F7 Li3 Ni2 [Cmc2_1]
functional: r2SCAN+U
atomic volume: 9.9 Å^3/atom